* oxygen vacancy near the GeO$_{2}$/Ge(110) interface, 0.3 Å into the amorphous GeO2 from interface 1, at a site bonded to 2 Ge: hybrid DFT (HSE06) (remark: one site in one model; one charge is only metastable; the carrier is trapped on other atoms nearby; this method missed its lab check; includes rebonding) defect level for the vertical transition from charge -1 to 0, measured from the germanium valence band edge 0.15 eV, E(q = 0, geometry of q = -1) − E(q = 0, relaxed geometry) 2.37 eV, ΔQ (0/-1) 16.1 amu^½ Å